Calculated properties

crystal	symmetry	case	method	remark	result
tetragonal LuSc3Nb4Si4	I4mm	-	PBEsol	-	density of states within about 0.4 eV of the Fermi level 0.782 states/eV per atom; highest zone-centre vibration of the computed cell 341.2 cm⁻¹
NbNi3	-	(0001) film, about 13 Å thick	HSE06	-	work function 4.96 eV
orthorhombic In2AlGa2As4Bi	C222_1	-	optB88-vdW	doubtful: it includes the strain energy of another functional's geometry	energy of mixing from In2Al3As4Bi and In2Ga3As4Bi in the I-4m2 structure 7.912 meV/atom
monoclinic Ti2HfMoC4	C2/m	-	PET-OMAD-S (machine-learned potential)	-	shear modulus (Hill average) 156.3 GPa; Young's modulus (Hill average) 387.7 GPa; Poisson's ratio (Hill average) 0.240; longitudinal speed of sound in a polycrystal 7.436 km/s; transverse speed of sound in a polycrystal 4.347 km/s; elastic Debye temperature 655.5 K
trigonal CoNi4Cu3	P3m1	Ag substituting for Cu (next to 3 Co and 9 Cu), Ag doping level: 16.7%	r²SCAN	doubtful: differences from other cells or methods may come from unequal k-meshes, smearings or other settings	net spin moment of the cell 8.737 μB
triclinic Ag2AlAsS4	P1	P substituting for As, 1-in-4 replacement	LDA	doubtful: it includes the strain energy of another functional's geometry	substitution energy 0.20 eV
monoclinic GaAl2Sb3 (010) surface	Cc	slab thickness = 13.0 Å	r²SCAN	-	electron affinity 4.07 eV
hexagonal HfMoAs	P-62m	-	PBEsol	-	lowest optical phonon at the zone centre (negative if imaginary) 87.55 cm⁻¹
tetragonal YPtAu2	I4/mmm	-	PBEsol	-	lowest optical phonon at the zone centre (negative if imaginary) 78.28 cm⁻¹
Ni3N	P6322	(11-20) surface, 4.5 Å film	r²SCAN+rVV10	doubtful: it includes the strain energy of another functional's geometry	surface energy 2.34 J/m²
tetragonal Cu2HgSnTe4	I-42m	-	B3PW91	doubtful	calculated widest gap near the Fermi level 0.586 eV; calculated gap between filled and empty levels 0.586 eV
orthorhombic ordered Ba0.5Sr0.5Au2	Immm	-	PBEsol	-	elastic Debye temperature 152.1 K
trigonal Cr4TiSe8	P-3m1	Te substituting for Se (4-fold site), 1-in-16 replacement	LDA	-	density of states within about 0.4 eV of the Fermi level 0.512 states/eV per atom; spin polarisation near the Fermi level 61.16 %; net spin moment of the cell 23.01 μB; largest spin moment on one atom 3.288 μB
monoclinic Co5Pt2 (001) surface	C2/m	slab thickness = 11.4 Å	PBEsol	-	mean distance to the nearest neighbour 2.441 Å; distance between the film's outermost nuclei 10.05 Å; shortest distance between two atoms 2.350 Å
orthorhombic Y2In5Sn	Pbam	neutral O interstitial defect, 32-atom supercell	HISS	-	density of states within about 0.4 eV of the Fermi level 0.359 states/eV per atom
BaMgPt2Zn	I-4m2	neutral Zn vacancy, 25-atom cell	PBEsol	-	density of states within about 0.4 eV of the Fermi level 0.349 states/eV per atom
monoclinic Nb2Pt2S6TeSe	Cm	-	GFN1-xTB (tight binding)	doubtful: it relaxed to a cell whose proportions differ from the given one's by over 8%	volume 16.8 Å³ per atom
rhombohedral CsRb2BiF6	R3	neutral F-site vacancy (site 2 of 2), 40-atom supercell	LDA	-	net spin moment of the cell 1 μB; largest spin moment on one atom 0.808 μB
orthorhombic In3Ga3P4As2	Pmm2	neutral P on the In site (next to 2 As and 2 P), 24-atom simulation cell, with respect to the elemental phases	r²SCAN	-	formation energy 2.42 eV
monoclinic CuIn2Se3Cl (010) surface	Cm	slab thickness = 6.1 Å	SevenNet-l3i5 (machine-learned potential)	-	surface energy 0.37 J/m²
fluorite-type purple plague	-	Mn substituting for Al, 1-in-16 replacement	PET-OMat-S (machine-learned potential)	-	substitution energy 1.04 eV
cubic Y3ScRh4Te4	P-43m	-	GW (G₀W₀@HSE06)	-	calculated band gap 0.84 eV
tetragonal NbW4Mo5	P4/mmm	neutral Mo on the Nb site, 40-atom supercell	PBEsol	-	density of states within about 0.4 eV of the Fermi level 0.537 states/eV per atom
Mg4RhPd2Au	R-3m	(11-20) surface, 11.1 Å film	rev-vdW-DF2	-	work function 4.39 eV
delafossite AgAlO2	R-3m	(10-10) surface, 6.7 Å film	HSE06	-	work function 5.78 eV
orthorhombic CaHOF (100) surface	Pmn2_1	slab thickness = 7.0 Å	HLE16	-	ionization energy 7.44 eV
trigonal Ti2SnO6 (10-11) surface	P-31m	slab thickness = 12.4 Å	HSE06	-	calculated smallest direct gap 4.024 eV
tetragonal LaRhAsO	P4/nmm	neutral Rh-site vacancy, 32-atom simulation cell, with respect to the elemental phases	PET-OMat-S (machine-learned potential)	-	formation energy 1.27 eV
PtCu6Zn	P4/mmm	Hg substituting for Zn, 1 in 4	r²SCAN+SOC	-	density of states within about 0.4 eV of the Fermi level 0.282 states/eV per atom
Zr3Mn3Ir3Si2Ge	Imm2	-	SevenNet-l3i5 (machine-learned potential)	-	volume 14.7 Å³ per atom
triclinic LiC2HO2 (010) surface	P-1	slab thickness = 4.7 Å	LDA	doubtful: the result may owe much to the strain of another method's geometry	calculated smallest direct gap 3.230 eV
tetragonal Ba2Pd4Sn3Bi	P-4m2	Mg substituting for Sn (4-fold site), 1-in-9 replacement	BEEF-vdW	doubtful: it includes the strain energy of another functional's geometry	substitution energy 0.06 eV